Simulation summary

With r2SCANh, we obtain for SmTiO2N [Pc] (remark: 4f moments left out) a magnetic moment of 0.00 μB per atom.

Calculations on La12CuIr5O36 [P-1] with DFT-r2SCAN (remark: the magnetic order is undecided) yield a magnetic moment of 0.00 μB per atom.